Crystal & Symmetry & Case & Theory & Remark & DOS near E_F (about ±0.2 eV) [states/eV per atom] \\
\hline
AgCo₂Ta & Fm-3m & fixed TaRu₂Ag cell & DFT (PBE) & doubtful & 0.553 \\